Computed values

amorphous Dy0.9Si0.1O1.55 on GaN by dielectric-dependent PBE0 (remark: a learned potential made the glass; 4f levels left out) → calculated insulator band gap 5.625 eV